Simulation summary

NbWMo2Se8 (Pmm2, No. 25), (010) plane strained biaxially by +3%; r2SCAN (remark: doubtful); average DOS within approximately ±0.4 eV of the Fermi level: 0.253 states/eV per atom
2H-WS2; LDA (remark: doubtful: it includes the strain energy of another functional's geometry); ΔE relative to R3m: -1.43 meV atom⁻¹
SnSbF (P-6m2, No. 187), at a pressure of 4 GPa; PBE+D3(BJ); V/N: 19 Å3/atom
InGaPAs (Pmm2, No. 25); PBE; formation energy from the elements: -0.3 eV atom⁻¹
jacutingaite (Pt2HgSe3); r2SCAN; lattice constant a: 7.434 Å; cell length c: 5.418 Å; mass density: 10.60 g/cm³; ⟨d_NN⟩: 2.540 Å; vs measured: a = 7.348, c = 5.295 Å (jacutingaite, powder X-ray diffraction), density 10.9 g/cm³ (jacutingaite, synthetic)
CoMnO3 (R-3), -3% uniaxial strain along [0001]; PBEsol; average DOS within approximately ±0.2 eV of the Fermi level: 0.609 states/eV per atom; largest local spin magnetic moment μ_spin: 2.534 μB; E_strain: 5.638 meV atom⁻¹; uniaxial stress (tension positive): -6.125 GPa
PbRuPAs (P3m1, No. 156); r2SCAN; formation energy from the elements: 0.0 eV atom⁻¹
In2AlN2Sb (Pm, No. 6); PET-OMat-S (machine-learned potential); compression modulus: 67 GPa